First-principles data

## BiSbSTe2, sheet
PBEsol results
remark: doubtful
electron affinity (EA): 4.90 eV

## Sb2 Se2 Sn1 Te2, isolated sheet
HSE06@PBE results
remark: doubtful
electron affinity (EA): 4.18 eV

## tin disulfide, isolated sheet, +3% in-plane biaxial strain
PBE0@PBE results
electron affinity (EA): 4.64 eV

## O1 S1 Sn2, isolated sheet, +2% in-plane biaxial strain
HSE06@PBE results
remark: doubtful
electron affinity (EA): 3.33 eV

## indium monosulfide, isolated sheet
PBE+D3(BJ) results
electron affinity (EA): 4.73 eV

## Pb2SSe, sheet, +1% biaxial strain in its plane
revPBE results
electron affinity (EA): 3.02 eV

## Cd1 Mo1 O6 Se1, isolated sheet, +3% in-plane biaxial strain
rSCAN results
electron affinity (EA): 5.35 eV

## lead(II) oxide, isolated sheet, +0.75% in-plane biaxial strain
r2SCAN+rVV10+SOC results
electron affinity (EA): 1.96 eV

## Mo1 Se1 Te1, isolated sheet
HSE06 results
remark: doubtful
electron affinity (EA): 4.75 eV

## bismuth indium selenide BiInSe₃, isolated sheet, uniaxial strain of +2.4% in the sheet plane, transverse to the shortest primitive vector
HSE06@PBE results
electron affinity (EA): 4.88 eV

## GST124, isolated sheet
rev-vdW-DF2 results
remark: doubtful
electron affinity (EA): 4.39 eV

## tin monosulfide, isolated sheet
HSE06@PBE results
electron affinity (EA): 2.97 eV

## lead(II) chloride, isolated sheet, +4.5% in-plane biaxial strain
WC results
electron affinity (EA): 4.32 eV

## Bi1 Sb1 Se1 Te2, isolated sheet, uniaxial strain of +1.5% in the sheet plane, transverse to the shortest primitive vector
PBE0@PBE results
electron affinity (EA): 4.18 eV

## CrAlBr6, sheet
LDA results
electron affinity (EA): 5.00 eV

## As1 Bi1 S3, isolated sheet
PBEsol results
electron affinity (EA): 4.50 eV

## gold(I) bromide, isolated sheet
PBEsol results
electron affinity (EA): 3.24 eV

## Cl1 Sc1 Te1, isolated sheet, uniaxial ε = -1% along the shortest lattice translation
PBEsol results
electron affinity (EA): 4.96 eV

## S1 Se1 Sn1, isolated sheet, +1.2% in-plane biaxial strain
PBE+D3(BJ) results
remark: doubtful
electron affinity (EA): 5.11 eV

## nickel dioxide, isolated sheet, +3% in-plane biaxial strain
SCAN results
electron affinity (EA): 7.10 eV

## Br4 Cr4 O1 S3, isolated sheet, +1% in-plane biaxial strain
PBEsol results
remark: doubtful
electron affinity (EA): 5.34 eV

## ordered In₀.₅Ga₀.₅Se, isolated sheet
r²SCAN results
remark: doubtful
electron affinity (EA): 4.14 eV

## ordered SnS₀.₅Se₁.₅, isolated sheet
HSE06@PBE results
remark: doubtful
electron affinity (EA): 5.12 eV

## Bi2 Ge1 Te4, isolated sheet
r²SCAN results
electron affinity (EA): 4.17 eV